Simulation summary

| formula | system | method | remark | result |
|---|---|---|---|---|
| OH-terminated amorphous HfO2 (6.7 OH nm⁻²) | surface Hf atom (bonded to 6 O, and to O of the adsorbate; 3.3 Å below the adsorbate-free surface's top heavy atom; one of 2 alike) beside intact adsorbed hexafluoroacetylacetone (enol), at a coverage of 0.84/nm² | r2SCAN ΔSCF on r2SCAN+rVV10 geometries | its lab check passed, but had no case like this; one small patch, and a learned potential made the glass; its calibration, in a metal, may not carry over; at best metastable, as a reacted form is lower; a bond of the surface opens; less sure for a transition metal in a compound | hafnium 4f7/2 ionisation energy referred to the adsorbate-free surface's vacuum level after calibration against a single measured line 21.01 eV |
| dried amorphous SiO2 surface with strained, exposed Si and a free OH density of 1.4 nm⁻² | Hf atom (bonded to 4 O, and to O of the surface) of intact adsorbed Hf(OMe)4, at a coverage of 0.69/nm² | PBEsol ΔSCF on r2SCAN+rVV10 geometries | its lab check passed, but had no case like this; one small patch, and a learned potential made the glass; the surface is metastable, as it has a lower form; its calibration, in a metal, may not carry over; at best metastable, as a reacted form is lower; less sure for a transition metal in a compound | hafnium 4f7/2 ionisation energy referred to the adsorbate-free surface's vacuum level after calibration against a single measured line 22.66 eV |
| bare Cu(111) | Hf atom (bonded to 4 Br, and to 3 Cu of the surface) of intact adsorbed HfBr4, coverage 1.14 per nm² | RPBE ΔSCF on r2SCAN+rVV10 geometries | its lab check passed, but had no case like this; its calibration, in a metal, may not carry over; less sure for a transition metal in a compound | Fermi-referenced Hf 4f7/2 XPS binding energy calibrated to a single measured peak 15.78 eV |
| β-Si3N4(0001) with 6.0 NH2 and 6.0 NH per nm² | Hf atom (bonded to 4 Br, and to N of the surface) of intact adsorbed HfBr4, coverage 0.67 per nm² | HSE06 ΔSCF on r2SCAN+rVV10 geometries | its lab check passed, but had no case like this; its calibration, in a metal, may not carry over; less sure, as electrons probably drifted into a level that the hole pulls down; less sure for a transition metal in a compound | hafnium 4f7/2 ionisation energy referred to the adsorbate-free surface's vacuum level after calibration against a single measured line 21.37 eV |